Calculated properties

potassium copper cadmium fluoride KCuCdF$_{6}$ in Imma, #74 by r²SCAN => electrons per atom (filled shells, F 2p) 5.7, band centre from the valence band top (filled shells, F 2p) -2.18 eV
lead yttrium bromide PbY$_{2}$Br$_{2}$ in R-3m, #166 by r2SCAN+rVV10 => hole mass (in the ab plane) 0.51 m_e, hole mass (along c) 10 m_e
yttrium platinum silicide YPt$_{2}$Si in Cmcm, #63 by r²SCAN => mean Bader basin volume (Y) 13.7 Å³, mean Bader basin volume (Pt) 22.1 Å³, mean Bader basin volume (Si) 11.4 Å³
CuAg$_{2}$Au$_{5}$ intermetallic in I4/mmm, #139 by r²SCAN => volume 17 Å³ per atom
Al$_{2}$Tl$_{2}$Sb$_{2}$O$_{7}$ in P-3m1, #164 by HSE => computed band gap 4.1 eV
WIrZn intermetallic in P4/nmm, #129 by r²SCAN => mean Bader basin volume (W) 14.6 Å³, mean Bader basin volume (Ir) 17.1 Å³, mean Bader basin volume (Zn) 11.9 Å³
C36 NbZn2 in P63/mmc by r²SCAN => absorption of a small sphere in water (400 to 700 nm) 15 μm²/μm³, absorption of a small sphere in water (700 to 1350 nm) 4.1 μm²/μm³
V2Ni9Ge in P4/mmm by r²SCAN => electrons per atom (filled shells, V 3d) 3.9, band centre from the Fermi level (filled shells, V 3d) -2.93 eV, electrons per atom (filled shells, Ni 3d) 8.8, band centre from the Fermi level (filled shells, Ni 3d) -2.45 eV, electrons per atom (filled shells, Ge 4s) 1.5, band centre from the Fermi level (filled shells, Ge 4s) -10.09 eV
BaGaGe in P-6m2 by r²SCAN => mean interband ε2 from 800 to 2500 nm 9.3
CaRhIn intermetallic in P-62m, #189 by r²SCAN => interband ε2 (3 eV) 8.9, interband ε2 (5 eV) 3.9
barium cadmium phosphide BaCd$_{2}$P$_{2}$ in P-3m1, #164 by r2SCAN+rVV10 => electron effective mass 0.19 electron masses
titanium cobalt antimonide Ti$_{10}$CoSb$_{5}$ in I422, #97 by r²SCAN => mean Bader charge (Ti) 0.99 e, mean Bader charge (Co) -1.44 e, mean Bader charge (Sb) -1.68 e
francium technetium oxide Fr$_{3}$TcO$_{3}$ in P2$_{1}$/m, #11 by r2SCAN+rVV10 => distance to the next valence band of its spin 0.01 eV
potassium molybdenum oxide K$_{2}$Mo$_{4}$O$_{13}$ in P-1, #2 by r²SCAN => shear modulus 14.2 GPa, Young's modulus 36.9 GPa, Poisson ratio 0.29, density 3.91 g/cm³, hydrostatic bulk modulus 27.9 GPa, universal anisotropy index 1.4
calcium tin fluoride Ca$_{4}$Sn$_{2}$F in I4/mmm, #139 by r²SCAN (remark: elastically unstable) => elastic constant (C11) 51.0 GPa, elastic constant (C12) 61.4 GPa, elastic constant (C13) 19.1 GPa, elastic constant (C33) 76.5 GPa, elastic constant (C44) 27.7 GPa, elastic constant (C66) 36.2 GPa
TeSe$_{3}$O in P1, #1 by r2SCAN+rVV10 shifted to the HSE06 gap => computed onset above band gap 0.27 eV, onset of direct absorption at 10 per μm 2.20 eV, direct absorption at 589 nm 0.00 per μm, efficiency of an ideal solar cell 0.5 μm thick by direct absorption 17.1 %
potassium manganese scandium telluride K$_{4}$MnSc$_{3}$Te$_{8}$ in R-3m, #166 by r2SCAN+rVV10 => field gradient Vzz (Mn) -0.03 ×10²¹ V/m², field gradient Vzz (Sc) 0.36 ×10²¹ V/m², field gradient's asymmetry (Sc) 0.61, quadrupole coupling size (Sc) 1.91 MHz, highest NQR line (Sc) 0.393 MHz
BaSrCu2Sb2 in P-3m1 by r2SCAN+rVV10 => nearest neighbours (Cu–Sb) 2.62 Å, nearest neighbours (Sr–Cu) 3.39 Å, nearest neighbours (Ba–Sb) 3.54 Å
Sr₂HfRuO₆ in Fm-3m, cubic by r²SCAN => site moments (Ru) 1.13 μB, site moments (O) 0.08 μB
rubidium erbium actinium selenide Rb$_{3}$ErAc$_{2}$Se$_{6}$ in C2/m, #12 by r2SCAN+rVV10 => electron effective mass 0.56 electron masses
Mg$_{3}$HfCo$_{8}$ intermetallic in P3m1, #156 by r²SCAN => nearest neighbours (Co–Co) 2.37 Å, nearest neighbours (Mg–Co) 2.77 Å, nearest neighbours (Hf–Co) 2.81 Å
La$_{2}$Mg$_{4}$CoRh intermetallic in Amm2, #38 by r²SCAN => mean Bader basin volume (La) 26.9 Å³, mean Bader basin volume (Mg) 12.6 Å³, mean Bader basin volume (Co) 38.6 Å³, mean Bader basin volume (Rh) 42.1 Å³
Ru$_{2}$PtBa$_{6}$O$_{12}$Cl$_{2}$ in P-3m1, #164 by r²SCAN => shear modulus 23.9 GPa, Young's modulus 63.1 GPa, Poisson ratio 0.32, density 5.54 g/cm³, hydrostatic bulk modulus 59.3 GPa, universal anisotropy index 1.5
Ba$_{2}$AgBi intermetallic in Fm-3m, #225 by r2SCAN+rVV10 => shear modulus 18.0 GPa, Young's modulus 45.4 GPa, Poisson ratio 0.26, density 6.76 g/cm³, hydrostatic bulk modulus 31.2 GPa, universal anisotropy index 0.03
barium samarium technetium nitride BaSmTcN$_{4}$ in P2$_{1}$/m, #11 by r2SCAN shifted to the HSE06 gap => refractive index at 589 nm (along b) 2.57, refractive index at 589 nm (nearly perpendicular to the ab plane) 2.61, refractive index at 589 nm (at 5° from a) 2.73
VNi7 in Fm-3m by r²SCAN => interband ε2 (0.5 eV) 104, interband ε2 (0.75 eV) 112, interband ε2 (1 eV) 75, interband ε2 (1.25 eV) 59, interband ε2 (1.5 eV) 52, interband ε2 (2 eV) 28
zirconium silver arsenide Zr$_{6}$AgAs$_{2}$ in P-62m, #189 by r²SCAN => shear modulus 63.1 GPa, Young's modulus 162 GPa, Poisson ratio 0.28, density 7.25 g/cm³, hydrostatic bulk modulus 124 GPa, universal anisotropy index 0.12
strontium palladium gallium antimonide Sr$_{2}$Pd$_{4}$Ga$_{3}$Sb in P-4m2, #115 by r²SCAN => elastic constant (C11) 127 GPa, elastic constant (C12) 51.7 GPa, elastic constant (C13) 75.4 GPa, elastic constant (C33) 115 GPa, elastic constant (C44) 29.5 GPa, elastic constant (C66) 14.2 GPa
τ-boride Ni$_{21}$Hf$_{2}$B$_{6}$ by r²SCAN => plasma frequency 3.16 eV, rms Fermi velocity 2.37 ×10⁵ m/s, resistivity times mean free path 12.9 ×10⁻¹⁶ Ω m²
lithium radium phosphide Li$_{4}$RaP$_{2}$ in R-3m, #166 by r2SCAN shifted to the HSE06 gap => refractive index at long wavelengths 2.69, electronic permittivity 7.24, refractive index at 589 nm 3.33, birefringence at long wavelengths 0.233, birefringence at 589 nm 0.548, onset of direct absorption at 1 per μm 1.95 eV
KNaTiS3 in Cmcm by HSE => computed band gap 2.2 eV
antiperovskite InLa$_{3}$C by r²SCAN => formation energy -0.5 eV per atom